With PBEsol, we obtain for SrCaIrPtSn4 (space group Amm2) a volume of 23.0 Å³ per atom.
Calculations on a neutral Co self-interstitial in Al2Co (space group No. 123) (24-atom cell) with HSE06 yield a density of states within about 0.4 eV of the Fermi level of 0.276 states/eV per atom.
With PET-OMat-S (machine-learned potential), we obtain for the (010) surface of La5Sn2Ge (space group Pbam) (12.7 Å film) a surface energy of 0.79 J/m².
With BEEF-vdW, we obtain for neutral Ti on the Au site in AuTi3N2 (space group No. 194) (48-atom cell) a density of states within about 0.4 eV of the Fermi level of 0.627 states/eV per atom.
With HSE06, we obtain for a PtRh2Ru(100) slab (space group No. 119) (3.8 Å film) a computed band gap of 0.00 eV.
Calculations on MgLaPt4Al2 (space group R-3m) with r2SCAN yield a density of states within about 0.4 eV of the Fermi level of 0.355 states/eV per atom.
With HSE06, we obtain for MgInCl3 (space group Pm-3m) a computed widest gap near the Fermi level of 4.350 eV and a computed gap between filled and empty levels of 4.350 eV.
With PBEsol, we obtain for a Sn5GeSe6(010) slab (space group No. 12) (12.5 Å film) an ionization potential of 4.53 eV.